First-principles data

| Compound | Symmetry | Case | observed | Theory | Result |
|---|---|---|---|---|---|
| Ge | R$\bar{3}$m | neutral v$_{Ge}$, referenced to the elemental phases, 32 atoms per supercell, biaxial ε$_∥$ = +1.6% in (111) | Ge (Fd-3m): vacancy formation energy 2 eV (quenching) | Tersoff (force field) | E$_f$ 3.37 eV |
| (010)-oriented GeSi$_2$N$_4$ surface | P2$_1$/m | slab thickness = 7.5 Å | - | LDA | ionisation energy 6.00 eV |